With HSE06, we obtain for SrN6 [Fddd] a mean atomic volume of 15 Å3/atom. Calculations on CdHg3Zn2Se6 [P3m1] with PBEsol yield a mean atomic volume of 26 Å3/atom.